At the HSE06 level, a neutral Sc antisite on the Zr site (Sc$_\text{Zr}$) in ZrScSi (No. 129) (24-site supercell) shows a D(E) averaged from about 0.4 eV below to about 0.4 eV above E$_F$ of 0.485 states/eV per atom.